First-principles data

- a-InGaZnO₄, O atom (of a hydroxyl; neighbours Ga at 2.00 Å (which has 5 O), In at 2.28 Å (5 O); H at 0.982 Å; 0.98 Å from the defect) at interstitial H (charge +1; as a hydroxyl; nearest metals Ga at 2.4 Å, In at 2.6 Å, Ga at 2.8 Å, Ga at 2.9 Å and Zn at 3.0 Å): r2SCAN (remark: not checked against measurements; a learned potential made the glass; includes a lasting rearrangement of the glass; without the cell's charged background, about 0.2 eV higher per unit of positive charge; with the core hole its sign may differ) O 1s XPS binding energy shift (initial-state approximation) referenced to the mean of all O sites in the defect-free film 0.13 eV, initial-state O 1s core-level shift (CLS) from the same atom's binding energy in the pristine structure 0.80 eV